Relaxed structures from a DFT study of CHOH adsorbed on Ru(10-15) precovered with 0.6 cymene per nm²

They can include metastable forms and reference structures, such as a clean host or a free molecule. Learned potentials proposed many of the starting structures, and made any amorphous part.

A slab (C11H16ORu100), relaxed in rev-vdW-DF2 with the first 50 atoms held:
128
Lattice="14.2115 0 0 -6.4626 11.9131 0 0 0 25" pbc="T T F"
Ru 7.378 0.919 6
Ru 6.086 3.301 6
Ru 4.793 5.684 6
Ru 3.501 8.067 6
Ru 2.208 10.449 6
Ru 0.273 0.148 6.134
Ru -1.02 2.53 6.134
Ru -2.312 4.913 6.134
Ru -3.605 7.296 6.134
Ru -4.897 9.678 6.134
Ru 4.793 1.058 6.803
Ru 3.501 3.441 6.803
Ru 2.208 5.824 6.803
Ru 0.916 8.206 6.803
Ru -0.377 10.589 6.803
Ru 11.899 0.287 6.937
Ru 10.607 2.67 6.937
Ru 9.314 5.053 6.937
Ru 8.022 7.435 6.937
Ru 6.729 9.818 6.937
Ru 2.208 1.198 7.607
Ru 0.916 3.581 7.607
Ru -0.377 5.963 7.607
Ru -1.669 8.346 7.607
Ru -2.962 10.729 7.607
Ru 9.314 0.427 7.741
Ru 8.022 2.81 7.741
Ru 6.729 5.192 7.741
Ru 5.437 7.575 7.741
Ru 4.144 9.957 7.741
Ru -0.377 1.338 8.411
Ru -1.669 3.72 8.411
Ru -2.962 6.103 8.411
Ru -4.254 8.485 8.411
Ru -5.547 10.868 8.411
Ru 6.729 0.567 8.544
Ru 5.437 2.949 8.544
Ru 4.144 5.332 8.544
Ru 2.852 7.714 8.544
Ru 1.559 10.097 8.544
Ru 11.25 1.477 9.214
Ru 9.957 3.86 9.214
Ru 8.665 6.242 9.214
Ru 7.372 8.625 9.214
Ru 6.08 11.008 9.214
Ru 4.144 0.706 9.348
Ru 2.852 3.089 9.348
Ru 1.559 5.471 9.348
Ru 0.267 7.854 9.348
Ru -1.026 10.237 9.348
Ru 8.675 1.626 10.012
Ru 7.384 4.006 10.011
Ru 6.089 6.385 10.008
Ru 4.793 8.766 10.007
Ru 3.503 11.155 10.016
Ru 1.567 0.852 10.12
Ru 0.276 3.23 10.121
Ru -1.014 5.613 10.106
Ru -2.31 8.001 10.122
Ru -3.604 10.38 10.119
Ru 6.082 1.754 10.791
Ru 4.786 4.143 10.797
Ru 3.493 6.527 10.794
Ru 2.195 8.916 10.802
Ru 0.917 11.277 10.797
Ru 11.877 3.368 10.933
Ru 10.586 5.738 10.933
Ru 9.293 8.134 10.949
Ru 13.173 0.968 10.955
Ru 8.02 10.514 10.954
Ru 3.478 1.895 11.642
Ru 0.888 6.656 11.649
Ru -0.395 9.034 11.623
Ru -1.689 11.408 11.647
Ru 10.583 1.112 11.744
Ru 2.182 4.267 11.651
Ru 7.998 5.883 11.741
Ru 6.708 8.255 11.711
Ru 5.404 10.652 11.718
Ru 9.292 3.496 11.753
Ru 0.861 2.043 12.329
Ru -0.421 4.406 12.331
Ru -1.71 6.781 12.326
Ru -2.987 9.145 12.33
Ru -4.251 11.578 12.319
Ru 7.977 1.233 12.479
Ru 6.68 3.627 12.469
Ru 5.388 6 12.466
Ru 4.087 8.399 12.483
Ru 2.834 10.794 12.466
Ru 12.573 2.242 13.082
Ru 11.294 4.588 13.085
Ru 10.023 6.94 13.082
Ru 5.495 1.439 13.227
Ru 4.196 3.812 13.237
Ru 2.902 6.19 13.228
Ru 8.722 9.342 13.16
Ru 7.393 11.727 13.159
Ru 1.636 8.499 13.302
Ru 0.258 11.034 13.301
H 3.113 0.329 14.39
H -0.995 8.634 14.539
H 4.791 9.136 14.71
C 0.661 9.614 14.72
H 1.611 2.253 14.949
H 5.838 7.734 15.11
C 6.835 9.653 15.181
C -4.923 9.947 15.239
C 6.675 11.074 15.172
C 0.074 0.014 15.33
C 5.632 8.787 15.346
O -0.445 8.993 15.282
C 8.134 9.088 15.268
C -5.081 11.376 15.286
C 2.609 0.346 15.399
H 5.677 11.479 15.357
H -3.953 9.524 15.496
H 1.308 9.989 15.536
H -0.067 1.048 15.645
H 8.234 8.04 15.561
C 2.296 1.81 15.694
H 3.228 2.398 15.659
H -2.393 10.744 16.073
H 4.498 0.505 16.441
H 5.272 8.85 16.389
C -2.808 11.713 16.383
H 1.853 1.935 16.696
H -3.237 11.607 17.392

A slab (C11H16ORu100), relaxed in rev-vdW-DF2 with the first 50 atoms held:
128
Lattice="14.2115 0 0 -6.4626 11.9131 0 0 0 25" pbc="T T F"
Ru 7.378 0.919 6
Ru 6.086 3.301 6
Ru 4.793 5.684 6
Ru 3.501 8.067 6
Ru 2.208 10.449 6
Ru 0.273 0.148 6.134
Ru -1.02 2.53 6.134
Ru -2.312 4.913 6.134
Ru -3.605 7.296 6.134
Ru -4.897 9.678 6.134
Ru 4.793 1.058 6.803
Ru 3.501 3.441 6.803
Ru 2.208 5.824 6.803
Ru 0.916 8.206 6.803
Ru -0.377 10.589 6.803
Ru 11.899 0.287 6.937
Ru 10.607 2.67 6.937
Ru 9.314 5.053 6.937
Ru 8.022 7.435 6.937
Ru 6.729 9.818 6.937
Ru 2.208 1.198 7.607
Ru 0.916 3.581 7.607
Ru -0.377 5.963 7.607
Ru -1.669 8.346 7.607
Ru -2.962 10.729 7.607
Ru 9.314 0.427 7.741
Ru 8.022 2.81 7.741
Ru 6.729 5.192 7.741
Ru 5.437 7.575 7.741
Ru 4.144 9.957 7.741
Ru -0.377 1.338 8.411
Ru -1.669 3.72 8.411
Ru -2.962 6.103 8.411
Ru -4.254 8.485 8.411
Ru -5.547 10.868 8.411
Ru 6.729 0.567 8.544
Ru 5.437 2.949 8.544
Ru 4.144 5.332 8.544
Ru 2.852 7.714 8.544
Ru 1.559 10.097 8.544
Ru 11.25 1.477 9.214
Ru 9.957 3.86 9.214
Ru 8.665 6.242 9.214
Ru 7.372 8.625 9.214
Ru 6.08 11.008 9.214
Ru 4.144 0.706 9.348
Ru 2.852 3.089 9.348
Ru 1.559 5.471 9.348
Ru 0.267 7.854 9.348
Ru -1.026 10.237 9.348
Ru 8.675 1.623 10.013
Ru 7.378 4.002 10.013
Ru 6.088 6.387 10.012
Ru 4.795 8.768 10.008
Ru 3.499 11.153 10.01
Ru 1.569 0.849 10.125
Ru 0.281 3.229 10.121
Ru -1.017 5.621 10.11
Ru -2.306 8 10.126
Ru -3.604 10.38 10.122
Ru 6.077 1.759 10.796
Ru 4.79 4.144 10.797
Ru 3.497 6.526 10.796
Ru 2.205 8.905 10.797
Ru 0.91 11.286 10.796
Ru 13.167 0.966 10.947
Ru 10.58 5.742 10.944
Ru 8.016 10.527 10.933
Ru 11.877 3.36 10.952
Ru 9.299 8.129 10.953
Ru 3.473 1.893 11.647
Ru 2.19 4.273 11.646
Ru 0.894 6.655 11.65
Ru -0.394 9.037 11.644
Ru -1.695 11.412 11.649
Ru 10.592 1.118 11.718
Ru 9.298 3.502 11.722
Ru 8.005 5.882 11.714
Ru 6.703 8.247 11.719
Ru 5.404 10.66 11.715
Ru 0.87 2.049 12.335
Ru -0.407 4.416 12.314
Ru -1.705 6.787 12.342
Ru -2.985 9.142 12.329
Ru -4.235 11.584 12.337
Ru 7.959 1.236 12.478
Ru 6.674 3.624 12.475
Ru 5.384 6.011 12.477
Ru 4.092 8.386 12.475
Ru 2.801 10.772 12.473
Ru 12.589 2.284 13.149
Ru 11.364 4.569 13.139
Ru 10.023 6.957 13.122
Ru 8.705 9.338 13.143
Ru 5.488 1.434 13.236
Ru 4.194 3.815 13.234
Ru 2.905 6.199 13.236
Ru 1.61 8.584 13.235
Ru 0.313 10.967 13.234
Ru 7.426 11.757 13.157
H 9.742 2.18 14.346
H 8.699 6.179 14.419
C 11.375 3.147 14.664
H 5.941 9.36 14.865
C 6.904 9.867 14.972
C -4.891 11.164 14.985
H -3.919 11.675 14.971
O 10.271 2.491 15.128
C 0.401 0.062 15.228
C 8.063 9.047 15.207
C -4.891 9.741 15.197
C 6.893 11.283 15.206
H 1.391 1.984 15.323
C 8.958 6.654 15.418
H 6.912 7.275 15.387
H 9.983 7.084 15.452
H -3.959 9.258 15.497
H 5.965 11.774 15.511
H 11.938 3.5 15.552
H -0.346 2.031 15.719
C 0.573 1.435 15.818
C 7.867 7.66 15.793
H 8.977 5.784 16.091
H 0.819 1.356 16.893
C 7.732 7.776 17.322
H 6.933 8.481 17.591
H 7.493 6.799 17.765
H 8.671 8.138 17.77

A slab (C11H16ORu100), relaxed in rev-vdW-DF2 with the first 50 atoms held:
128
Lattice="14.2115 0 0 -6.4626 11.9131 0 0 0 25" pbc="T T F"
Ru 7.378 0.919 6
Ru 6.086 3.301 6
Ru 4.793 5.684 6
Ru 3.501 8.067 6
Ru 2.208 10.449 6
Ru 0.273 0.148 6.134
Ru -1.02 2.53 6.134
Ru -2.312 4.913 6.134
Ru -3.605 7.296 6.134
Ru -4.897 9.678 6.134
Ru 4.793 1.058 6.803
Ru 3.501 3.441 6.803
Ru 2.208 5.824 6.803
Ru 0.916 8.206 6.803
Ru -0.377 10.589 6.803
Ru 11.899 0.287 6.937
Ru 10.607 2.67 6.937
Ru 9.314 5.053 6.937
Ru 8.022 7.435 6.937
Ru 6.729 9.818 6.937
Ru 2.208 1.198 7.607
Ru 0.916 3.581 7.607
Ru -0.377 5.963 7.607
Ru -1.669 8.346 7.607
Ru -2.962 10.729 7.607
Ru 9.314 0.427 7.741
Ru 8.022 2.81 7.741
Ru 6.729 5.192 7.741
Ru 5.437 7.575 7.741
Ru 4.144 9.957 7.741
Ru -0.377 1.338 8.411
Ru -1.669 3.72 8.411
Ru -2.962 6.103 8.411
Ru -4.254 8.485 8.411
Ru -5.547 10.868 8.411
Ru 6.729 0.567 8.544
Ru 5.437 2.949 8.544
Ru 4.144 5.332 8.544
Ru 2.852 7.714 8.544
Ru 1.559 10.097 8.544
Ru 11.25 1.477 9.214
Ru 9.957 3.86 9.214
Ru 8.665 6.242 9.214
Ru 7.372 8.625 9.214
Ru 6.08 11.008 9.214
Ru 4.144 0.706 9.348
Ru 2.852 3.089 9.348
Ru 1.559 5.471 9.348
Ru 0.267 7.854 9.348
Ru -1.026 10.237 9.348
Ru 8.666 1.624 10.006
Ru 7.384 4.008 10.01
Ru 6.093 6.388 10.011
Ru 4.795 8.764 10.008
Ru 3.506 11.153 10.015
Ru 1.57 0.846 10.122
Ru 0.274 3.237 10.121
Ru -1.017 5.607 10.118
Ru -2.306 8 10.11
Ru -3.607 10.384 10.118
Ru 6.086 1.753 10.791
Ru 4.785 4.139 10.796
Ru 3.494 6.53 10.791
Ru 2.195 8.915 10.802
Ru 0.915 11.279 10.801
Ru 10.582 5.749 10.933
Ru 9.296 8.118 10.933
Ru 8.002 10.516 10.95
Ru 13.185 0.982 10.956
Ru 11.884 3.355 10.952
Ru 3.477 1.887 11.647
Ru 2.188 4.271 11.644
Ru 0.881 6.654 11.649
Ru -0.394 9.038 11.624
Ru -1.695 11.407 11.649
Ru 10.574 1.121 11.711
Ru 9.295 3.496 11.74
Ru 6.706 8.267 11.739
Ru 5.412 10.635 11.712
Ru 7.998 5.879 11.755
Ru 0.919 2.046 12.321
Ru -0.433 4.423 12.333
Ru -1.713 6.791 12.328
Ru -3.001 9.162 12.328
Ru -4.285 11.528 12.334
Ru 7.971 1.242 12.478
Ru 6.682 3.624 12.467
Ru 5.388 6.01 12.468
Ru 4.092 8.388 12.477
Ru 2.835 10.793 12.47
Ru 11.285 4.627 13.081
Ru 10 6.967 13.087
Ru 8.734 9.321 13.081
Ru 5.478 1.438 13.226
Ru 12.551 2.192 13.156
Ru 4.21 3.822 13.236
Ru 2.904 6.19 13.226
Ru 7.41 11.714 13.161
Ru 1.641 8.493 13.3
Ru 0.261 11.036 13.301
H 1.738 2.648 14.279
H -0.983 8.712 14.621
H 3.407 11.64 14.594
C 0.714 9.637 14.727
H 4.361 10.2 15.119
C 11.908 0.158 15.166
C 11.832 1.584 15.177
H 0.468 4.547 15.185
C 6.708 11.428 15.244
C 0.165 0.3 15.274
C 0.095 1.731 15.291
C -1.18 2.367 15.315
C 1.367 2.55 15.35
O -0.376 9.035 15.333
C 4.193 11.271 15.296
H 10.862 2.046 15.379
H 1.396 10.003 15.519
H 6.74 10.367 15.504
H 2.831 0.929 15.603
H -1.256 3.406 15.63
H -5.366 11.727 15.558
C 1.162 3.985 15.831
H 2.125 4.521 15.803
C 2.514 1.861 16.095
H 3.39 2.527 16.112
H 3.769 11.404 16.308
H 0.785 4.011 16.867
H 2.233 1.635 17.137

A slab (C11H16ORu100), relaxed in rev-vdW-DF2 with the first 50 atoms held:
128
Lattice="14.2115 0 0 -6.4626 11.9131 0 0 0 25" pbc="T T F"
Ru 7.378 0.919 6
Ru 6.086 3.301 6
Ru 4.793 5.684 6
Ru 3.501 8.067 6
Ru 2.208 10.449 6
Ru 0.273 0.148 6.134
Ru -1.02 2.53 6.134
Ru -2.312 4.913 6.134
Ru -3.605 7.296 6.134
Ru -4.897 9.678 6.134
Ru 4.793 1.058 6.803
Ru 3.501 3.441 6.803
Ru 2.208 5.824 6.803
Ru 0.916 8.206 6.803
Ru -0.377 10.589 6.803
Ru 11.899 0.287 6.937
Ru 10.607 2.67 6.937
Ru 9.314 5.053 6.937
Ru 8.022 7.435 6.937
Ru 6.729 9.818 6.937
Ru 2.208 1.198 7.607
Ru 0.916 3.581 7.607
Ru -0.377 5.963 7.607
Ru -1.669 8.346 7.607
Ru -2.962 10.729 7.607
Ru 9.314 0.427 7.741
Ru 8.022 2.81 7.741
Ru 6.729 5.192 7.741
Ru 5.437 7.575 7.741
Ru 4.144 9.957 7.741
Ru -0.377 1.338 8.411
Ru -1.669 3.72 8.411
Ru -2.962 6.103 8.411
Ru -4.254 8.485 8.411
Ru -5.547 10.868 8.411
Ru 6.729 0.567 8.544
Ru 5.437 2.949 8.544
Ru 4.144 5.332 8.544
Ru 2.852 7.714 8.544
Ru 1.559 10.097 8.544
Ru 11.25 1.477 9.214
Ru 9.957 3.86 9.214
Ru 8.665 6.242 9.214
Ru 7.372 8.625 9.214
Ru 6.08 11.008 9.214
Ru 4.144 0.706 9.348
Ru 2.852 3.089 9.348
Ru 1.559 5.471 9.348
Ru 0.267 7.854 9.348
Ru -1.026 10.237 9.348
Ru 8.673 1.626 10.013
Ru 7.382 4.005 10.011
Ru 6.089 6.384 10.011
Ru 4.789 8.765 10.004
Ru 3.502 11.156 10.02
Ru 1.567 0.847 10.121
Ru 0.278 3.232 10.122
Ru -1.015 5.613 10.109
Ru -2.309 7.999 10.122
Ru -3.604 10.379 10.121
Ru 6.082 1.756 10.792
Ru 4.787 4.143 10.798
Ru 3.494 6.529 10.793
Ru 2.197 8.916 10.799
Ru 0.917 11.278 10.798
Ru 13.178 0.972 10.948
Ru 11.879 3.366 10.943
Ru 10.592 5.74 10.937
Ru 8.018 10.514 10.927
Ru 9.298 8.137 10.953
Ru 3.472 1.892 11.65
Ru 2.183 4.269 11.648
Ru -0.394 9.036 11.62
Ru -1.692 11.41 11.647
Ru 10.583 1.114 11.741
Ru 7.998 5.882 11.735
Ru 0.889 6.656 11.652
Ru 6.698 8.252 11.715
Ru 5.395 10.653 11.718
Ru 9.289 3.499 11.75
Ru 0.879 2.05 12.324
Ru -0.421 4.407 12.332
Ru -1.702 6.78 12.325
Ru -2.973 9.159 12.325
Ru -4.257 11.571 12.322
Ru 7.975 1.234 12.481
Ru 6.677 3.627 12.471
Ru 5.387 6.006 12.47
Ru 4.082 8.396 12.479
Ru 2.833 10.789 12.468
Ru 12.578 2.232 13.088
Ru 11.295 4.583 13.085
Ru 10.025 6.953 13.094
Ru 7.416 11.736 13.145
Ru 5.483 1.436 13.228
Ru 4.192 3.812 13.238
Ru 2.907 6.196 13.23
Ru 8.707 9.345 13.157
Ru 1.639 8.503 13.304
Ru 0.256 11.036 13.301
H -1.004 8.656 14.522
H 6.221 8.652 14.717
C 0.657 9.615 14.72
C 6.963 9.449 14.831
C 6.47 10.808 14.931
H -3.679 7.45 15.043
H 5.39 10.964 14.986
C -5.459 11.545 15.132
C -4.98 10.164 15.183
H 1.74 0.428 15.277
H 7.951 6.998 15.338
O -0.455 8.997 15.273
C 8.28 9.093 15.262
C 7.371 11.86 15.307
H 12.394 1.566 15.444
H -3.94 10.006 15.477
H 1.303 9.982 15.54
H -0.11 2.044 15.756
C 13.36 1.244 15.895
C 8.505 7.75 15.933
C 9.971 7.332 16.011
H 10.07 6.286 16.332
H -3.669 7.963 16.711
H 13.167 1.14 16.978
C 7.894 7.779 17.345
H 6.821 8.015 17.307
H 8.012 6.802 17.836
H 8.392 8.539 17.968

A slab (C10H14Ru100), relaxed in rev-vdW-DF2 with the first 50 atoms held:
124
Lattice="14.2115 0 0 -6.4626 11.9131 0 0 0 25" pbc="T T F"
Ru 7.378 0.919 6
Ru 6.086 3.301 6
Ru 4.793 5.684 6
Ru 3.501 8.067 6
Ru 2.208 10.449 6
Ru 0.273 0.148 6.134
Ru -1.02 2.53 6.134
Ru -2.312 4.913 6.134
Ru -3.605 7.296 6.134
Ru -4.897 9.678 6.134
Ru 4.793 1.058 6.803
Ru 3.501 3.441 6.803
Ru 2.208 5.824 6.803
Ru 0.916 8.206 6.803
Ru -0.377 10.589 6.803
Ru 11.899 0.287 6.937
Ru 10.607 2.67 6.937
Ru 9.314 5.053 6.937
Ru 8.022 7.435 6.937
Ru 6.729 9.818 6.937
Ru 2.208 1.198 7.607
Ru 0.916 3.581 7.607
Ru -0.377 5.963 7.607
Ru -1.669 8.346 7.607
Ru -2.962 10.729 7.607
Ru 9.314 0.427 7.741
Ru 8.022 2.81 7.741
Ru 6.729 5.192 7.741
Ru 5.437 7.575 7.741
Ru 4.144 9.957 7.741
Ru -0.377 1.338 8.411
Ru -1.669 3.72 8.411
Ru -2.962 6.103 8.411
Ru -4.254 8.485 8.411
Ru -5.547 10.868 8.411
Ru 6.729 0.567 8.544
Ru 5.437 2.949 8.544
Ru 4.144 5.332 8.544
Ru 2.852 7.714 8.544
Ru 1.559 10.097 8.544
Ru 11.25 1.477 9.214
Ru 9.957 3.86 9.214
Ru 8.665 6.242 9.214
Ru 7.372 8.625 9.214
Ru 6.08 11.008 9.214
Ru 4.144 0.706 9.348
Ru 2.852 3.089 9.348
Ru 1.559 5.471 9.348
Ru 0.267 7.854 9.348
Ru -1.026 10.237 9.348
Ru 8.675 1.624 10.013
Ru 7.383 4.005 10.013
Ru 6.088 6.384 10.011
Ru 4.788 8.767 10.004
Ru 3.499 11.155 10.01
Ru 1.568 0.848 10.121
Ru 0.279 3.232 10.121
Ru -1.014 5.617 10.112
Ru -2.309 8 10.122
Ru -3.6 10.377 10.125
Ru 6.079 1.758 10.796
Ru 4.787 4.143 10.797
Ru 3.494 6.524 10.797
Ru 2.202 8.905 10.797
Ru 0.912 11.289 10.797
Ru 13.178 0.973 10.949
Ru 11.876 3.362 10.944
Ru 10.592 5.739 10.938
Ru 8.014 10.514 10.929
Ru 9.297 8.137 10.954
Ru 3.475 1.89 11.65
Ru 2.182 4.272 11.648
Ru -0.399 9.033 11.648
Ru -1.695 11.416 11.647
Ru 10.588 1.117 11.736
Ru 9.289 3.5 11.75
Ru 8 5.883 11.732
Ru 0.893 6.652 11.652
Ru 6.7 8.252 11.713
Ru 5.4 10.655 11.713
Ru 0.879 2.05 12.325
Ru -0.42 4.408 12.329
Ru -1.701 6.779 12.326
Ru -2.973 9.16 12.327
Ru -4.256 11.571 12.321
Ru 7.968 1.24 12.474
Ru 6.675 3.625 12.474
Ru 5.382 6.006 12.473
Ru 4.083 8.387 12.471
Ru 2.798 10.77 12.472
Ru 12.58 2.234 13.091
Ru 11.295 4.579 13.087
Ru 10.026 6.952 13.095
Ru 7.415 11.737 13.147
Ru 5.485 1.432 13.236
Ru 4.191 3.812 13.235
Ru 2.903 6.197 13.237
Ru 1.607 8.585 13.238
Ru 8.704 9.346 13.157
Ru 0.31 10.965 13.234
H 6.204 8.645 14.7
C 6.946 9.441 14.821
C 6.453 10.8 14.923
H -3.687 7.471 15.038
H 5.373 10.956 14.971
C -5.478 11.536 15.142
C -4.999 10.154 15.189
H 1.721 0.418 15.293
H 7.935 6.987 15.302
C 8.261 9.082 15.256
C 7.351 11.849 15.31
H 12.373 1.553 15.449
H -3.961 9.994 15.486
H -0.132 2.033 15.767
C 13.338 1.232 15.901
C 8.483 7.732 15.912
C 9.949 7.314 15.993
H 10.048 6.26 16.283
H -3.704 7.925 16.723
H 13.143 1.123 16.983
C 7.861 7.737 17.32
H 6.788 7.971 17.277
H 7.978 6.752 17.795
H 8.353 8.489 17.957
